r²SCAN run on Ru₄Si₃Ge (space group R3, rhombohedral) finished: energy of mixing from RuSi and RuGe in the P213 structure = 11.29 meV/atom
HSE run on GeSi₃C (space group Cm, monoclinic), neutral vacant Ge site (next to 3 C and 1 Si), 40-atom cell, from the pure elements (remark: doubtful: it includes the strain energy of another functional's geometry) finished: defect formation energy = 3.98 eV
r2SCAN+SOC run on BaAuAgGe₂ (space group I4̄m2, tetragonal), (100) face, 4.6 Å film finished: density of states within about 0.2 eV of the Fermi level = 0.608 states/eV per atom
HSE run on Sn₃GeSi₂ (space group P3m1, trigonal) finished: computed gap between filled and empty levels = 0.163 eV